AgTe₂F₉ in P-1 was studied in r²SCAN, where its cell volume per atom equals 14.9 Å³ per atom.
Within r²SCAN, CuAl in C2/m is found to have a cell volume per atom of 13.1 Å³ per atom.